1. zincblende GaSb (F4̄3m, No. 216), pair made of a gallium-on-antimony antisite and an antimony-site vacancy, in its lowest form at each charge: hybrid DFT (HSE06) (remark: a charge isn't stable at this strain; not checked against measurements) thermodynamic transition level 0/-1 above the valence band edge for -2% biaxial strain on (001), in the most stable defect orientation -0.068 eV, thermodynamic transition level 0/-1 above the valence band edge for +2% biaxial strain on (001), in the most stable defect orientation -0.104 eV, defect level E(0/-1) − Ev in the most stable orientation, uniaxially stressed along [110] to -1% strain -0.041 eV, defect level E(0/-1) − Ev in the most stable orientation, uniaxially stressed along [110] to +1% strain -0.011 eV